Computed values

1. Li2ReO3 (R-3c): DFT (r2SCAN) me* in the ab plane 1.2 m₀, electron mass parallel to the c-axis 0.75 m₀